{"compound": "interstitial Cl in amorphous InGaZnO4 of low density (4.75 g/cm³)", "system": "Fermi level at the conduction band minimum, against ½Cl2", "method": "HSE06", "remark": "a learned potential made the glass; not checked against measurements", "std. dev. of formation energy over sites, q = -1 [eV]": 0.41}